r2SCAN meta-GGA predicts that Pb2ZrTiO6 [Amm2] (remark: doubtful: it includes the strain energy of another functional's geometry) has a formation energy of -2.7 eV per atom.